Task: estimate the LDA result for a neutral v_S center in CoNi2S4 [I4_1/amd, No. 141] (supercell size: 28 atoms, reference: pure elements) (remark: doubtful: it includes the strain energy of another functional's geometry).
Answer: defect formation enthalpy ΔHf 2.89 eV

Q: What does PET-OMat-S (machine-learned potential) give for a neutral Si_Co center in IrCoSi4 [R-3m, No. 166] (supercell size: 24 atoms, reference: pure elements)?
A: The defect formation enthalpy ΔHf is 2.69 eV.